DFT results

Compound, Space group, System, Theory, Result
SrCo(BO3)2, R-3, element: Li, r2SCAN+U, average binding energy of interstitial Li 3.69 eV atom⁻¹; average Li insertion potential vs. Li metal 3.69 V; volumetric swelling on lithium uptake 11.4 %; energy of the Li-filled structure relative to competing phases 101 meV atom⁻¹; mean potential for lithium intercalation 3.69 V
LiFe2NbO6, Fdd2, element: Li, r2SCAN+U, average binding energy of interstitial Li 2.67 eV atom⁻¹; average Li insertion potential vs. Li metal 2.67 V; volumetric swelling on lithium uptake 0.5 %; moles of Li atoms taken up per mole of host formula units 0.5; energy of the Li-filled structure relative to competing phases 89 meV atom⁻¹
monoclinic Cu₂(AsO₄)Cl, P2₁/m, -, r2SCAN meta-GGA, average binding energy of interstitial Li 3.46 eV atom⁻¹; volumetric swelling on lithium uptake -1.2 %; average Li insertion potential vs. Li metal 3.46 V; energy of the Li-filled structure relative to competing phases 28 meV atom⁻¹; mean potential for lithium intercalation 3.46 V
hollandite-type manganese dioxide, -, element: Li, r2SCAN+U, average binding energy of interstitial Li 3.14 eV atom⁻¹; average Li insertion potential vs. Li metal 3.14 V; volumetric swelling on lithium uptake 8.4 %; moles of Li atoms taken up per mole of host formula units 0.5; energy of the Li-filled structure relative to competing phases 59 meV atom⁻¹
cubic Li₂NbV₃O₈, P4₃32, element: Li, r2SCAN+U, average binding energy of interstitial Li 0.98 eV atom⁻¹; average Li insertion potential vs. Li metal 0.98 V; volumetric swelling on lithium uptake 0.5 %; moles of Li atoms taken up per mole of host formula units 0.25; energy of the Li-filled structure relative to competing phases 35 meV atom⁻¹
triclinic Cu₂CoO₄, P-1, element: Li, r2SCAN meta-GGA, average binding energy of interstitial Li 3.15 eV atom⁻¹; average Li insertion potential vs. Li metal 3.15 V; volumetric swelling on lithium uptake 1.2 %; moles of Li atoms taken up per mole of host formula units 1; energy of the Li-filled structure relative to competing phases 79 meV atom⁻¹
monoclinic FeCr₂O₇, C2, element: Li, r2SCAN+U, average binding energy of interstitial Li 3.98 eV atom⁻¹; average Li insertion potential vs. Li metal 3.98 V; volumetric swelling on lithium uptake -3.5 %; energy of the Li-filled structure relative to competing phases 69 meV atom⁻¹; mean potential for lithium intercalation 3.98 V
triclinic cobalt tetrafluoride, P-1, element: Li, r2SCAN+U, average binding energy of interstitial Li 7.20 eV atom⁻¹; average Li insertion potential vs. Li metal 7.20 V; volumetric swelling on lithium uptake 5.6 %; energy of the Li-filled structure relative to competing phases 24 meV atom⁻¹; mean potential for lithium intercalation 7.20 V